First-principles data

crystal  system  functional  remark  O 1s binding energy shift in the initial-state approximation, relative to the O mean in the pristine film [eV]  O 1s binding energy shift in the initial-state approximation, relative to the same atom without the defect [eV]
InGaZnO4 in a low-density amorphous state at 4.75 g/cm³  O atom (bonded to 1 Ga and 2 Zn; 3.51 Å from the defect) at an O vacancy holding one H (charge +1; as H on metal; the missing O was bonded to 1 Ga and 2 Zn; nearest metals Ga at 1.8 Å, Zn at 2.1 Å, Zn at 2.8 Å, In at 3.1 Å and Ga at 3.7 Å)  r2SCAN meta-GGA  not checked against measurements; a learned potential made the glass; without the cell's charged background, about 0.2 eV higher per unit of positive charge; with the core hole its sign may differ  -0.18  0.23